compound	space group	system	method	remark	work function [eV]
In$_{3}$Mg$_{2}$	#166	(10$\bar{1}$1) face, 11.5 Å film	EV93	-	3.3
Zr3Ti2TaN6	C2/m	(010) surface, 14.0 Å film	DFT-r2SCAN	-	2.8
AlGa$_{8}$Pd$_{6}$	#148	(0001) face, 10.3 Å film	HISS	-	4.4
VMn3Te8	-	neutral V-on-Mn antisite in a sheet, 36-atom cell	DFT-HSE06	-	5.4
Al$_{2}$Ti$_{3}$W$_{3}$	#155	(10$\bar{1}$0) face, 4.1 Å film	r²SCAN+SOC	-	3.8
F$_{6}$K$_{2}$NaZn	#225	(110) face, 11.7 Å film	DFT (LDA)	-	7.8
Mo$_{2}$Nb	#164	(10$\bar{1}$0) face, 11.6 Å film	DFT-r2SCAN	-	3.9
Mg2AuAg	-	(110) film, about 9 Å thick	DFT-HSE06	doubtful	4.0
C$_{5}$TaTi$_{4}$	#87	(001) face, 8.7 Å film	DFT-HSE06	-	4.1
Nb$_{2}$Te$_{3}$	#12	(100) face, 18.6 Å film	DFT-HSE06	-	4.7
CuNi	#62	(100) face, 7.0 Å film	DFT-PBEsol	-	4.9
CoPd	-	(0001)-oriented slab, about 8 Å thick ({111} on the underlying cubic axes)	DFT-HSE06	doubtful: the run may have ended in a false, metastable or unconverged electronic or spin state	4.6
V3Cr	Immm	(010) surface, 8.3 Å film	DFT-PBEsol	-	4.8
Ca$_{6}$GePd$_{2}$	#189	(10$\bar{1}$0) face, 13.4 Å film	BEEF-vdW	-	2.9
VCo3	P63/mmc	(0001) surface, 12.0 Å film	DFT-r2SCAN	doubtful	4.9
CuRh$_{4}$Sc$_{3}$	#166	(10$\bar{1}$0) face, 6.4 Å film	DFT-HSE06	-	3.8